compound & space group & case & method & remark & result \\
\hline
reaction [Ga(C$_{6}$H$_{5}$O$_{7}$)(H$_{2}$O)$_{3}$](aq) ⇌ [Ga(C$_{6}$H$_{5}$O$_{7}$)(OH)(H$_{2}$O)$_{2}$]⁻(aq) + H⁺(aq) & - & ligand, in any protonation state: citrate & PBE0-D3(BJ)/SMD//B3LYP-D4 with no outer waters and a literature proton hydration energy & the same calculation in ωB97M-V/SMD missed its lab check; the method's mean absolute error on like measurements is 4.1 log units & pKa value at 25 °C 4.4 \\
β-Si3N4 & P63/m & P on N's site, on the 6h site with 3 Si neighbours at a mean 1.74 Å & DFT (r2SCAN) & - & nearest-neighbour distance d$_{NN}$ of P (neighbour: Si), charge +2 2.21 angstrom; P displacement from the ideal lattice site, charge state +2 1.11 angstrom; nearest-neighbour distance d$_{NN}$ of P (neighbour: Si), charge +1 2.09 angstrom; P displacement from the ideal lattice site, charge state +1 0.21 angstrom; nearest-neighbour distance d$_{NN}$ of P (neighbour: Si), charge 0 2.07 angstrom; P displacement from the ideal lattice site, charge state 0 0.74 angstrom \\